formula; space group; case; expt.; functional; theoretical smallest direct gap [eV]
Na2CdSiSe3Te; Cm; at 0.5 GPa; -; HSE06; 2.311
anticotunnite Li2O; -; -0.75% uniaxial strain parallel to [001]; -; LDA; 5.847
Pb2Zn2SeTe3; P3m1, no. 156; -; -; r2SCAN-L; 0.755
CuCd2GaS4; I-42m; -; -; SCAN0; 2.753
C12H8N4O2; C2/m, no. 12; -; -; HSE06+D3(BJ); 2.376
C6H12N2O8; P-1; -; -; HISS; 6.237
K3NaNb4O12; Im-3m, no. 229; biaxially strained by -2.4% in the (111) plane; -; M11; 8.348
pseudobrookite MgTi2O5; -; strained +5.4% in shear between [010] and [100]; unstrained MgTi2O5 (pseudobrookite, Cmcm): band gap 3.4 eV; HSE06; 4.490